At the r2SCAN level, the 13 O atoms (those within 4 Å of the defect) at an O vacancy (charge 0; the missing O was bonded to 2 Ga and 2 Zn; nearest metals Zn at 2.1 Å, Ga at 2.2 Å, Ga at 2.2 Å, Zn at 2.3 Å and Ga at 3.5 Å) in amorphous Ga-Zn oxide (Ga:Zn = 2:1) (remark: not checked against measurements; a learned potential made the glass) shows an average O 1s XPS binding-energy shift (initial-state approximation, referenced to the same atoms without the defect) of 0.00 eV. At the r2SCAN level, the 12 non-hydroxyl O atoms (those within 4 Å of the defect) at interstitial H (charge -1; as a hydroxyl; nearest metals Ga at 2.4 Å, In at 2.5 Å, In at 2.6 Å, Ga at 2.6 Å and Ga at 2.8 Å) in amorphous In-Ga oxide (In:Ga = 1:1) (remark: not checked against measurements; a learned potential made the glass; it may ionize in a larger cell; metals trap two of the electrons, and in HSE06 such forms are almost never as stable as charge +1; includes a lasting rearrangement of the glass; without the cell's charged background, about 0.2 eV higher per unit of positive charge) shows an average O 1s XPS binding-energy shift (initial-state approximation, referenced to the same atoms without the defect) of -0.08 eV.